Within LDA, AgSbS16F6 (space group C2/c) (at 1 GPa) is found to have a mean electron mass of 2.97 m_e.